Computed values

GGA-PBEsol gives Al2InGaN4 (space group Cm) (remark: doubtful: it includes the strain energy of another functional's geometry) an energy of mixing from In3GaN4 and Al3GaN4 in the Cm structure of 46.81 meV/atom.